Calculations on the (010) surface of SnGeTe2 in Cm (8.6 Å film) with SevenNet-l3i5 (machine-learned potential) yield a surface formation energy of 0.22 J/m².
Calculations on the (110) surface of PtPdSi in F-43m (6.1 Å film) with PBE yield a density of states N(E) averaged over approximately E_F ± 0.2 eV of 0.233 states/eV per atom.
With PBEsol, we obtain for the (110) surface plane of zincblende GaAs (6.0-Å-thick slab) a ⟨d_NN⟩ of 2.457 Å, an extent of the slab's atomic coordinates along the surface normal of 4.502 Å and a closest atom–atom distance of 2.444 Å.
Calculations on a sheet of GeSb2Se4 in R3m (1 layer) with rev-vdW-DF2 yield a heat of formation of -0.20 eV atom⁻¹.
With PBE+D3(BJ), we obtain for a selenium atom occupying a nitrogen lattice site (Se(N)) (site 5 of 6) in Al2Ga3InN6 in P3m1 (1/18 substitution) (remark: doubtful) a total magnetization of the cell of 0.112 μ_B and a largest atomic spin magnetic moment of 0.005 μ_B.
With WC, we obtain for a (010) slab of FeSb2 (≈10-Å-thick layer) a density of states N(E) averaged over approximately E_F ± 0.2 eV of 0.797 states/eV per atom, a spin polarization near the Fermi level of -33.92 % and a largest atomic spin magnetic moment of 1.989 μ_B.
Calculations on SiGe in Pmm2 with AM05 yield a calculated largest E_g near the Fermi energy of 0.506 eV and a calculated gap between the highest occupied and lowest unoccupied levels of 0.506 eV. In the lab, Si0.5Ge0.5 (alloy, amorphous) shows an optical gap of 1.43 eV (film, hydrogenated a-Si,Ge:H, about 50 at.% Ge, magnetron sputtered, Tauc plot).
With BLYP, we obtain for NiZnRb2Cl6 in P-3 a largest atomic spin magnetic moment of 1.437 μ_B.
With LDA, we obtain for FeNaAs in P4/nmm a cell volume per atom of 16.4 Å³/atom.
Calculations on P substituting for S in WMoS2Te2 in P-6m2 (under -1.6% of biaxial strain in the (0001) plane (on the ordered crystal's own axes), 1 in 8) with r²SCAN+rVV10 yield a substitution energy E_sub of 1.33 eV.
With r2SCAN, we obtain for the (0001) surface plane of α-B in R-3m (8.3-Å-thick slab) a surface formation energy of 3.76 J/m².
Calculations on the (110) surface of antifluorite Li2Te in Fm-3m (11.5 Å film) with PBE yield an electron affinity χ of 2.46 eV.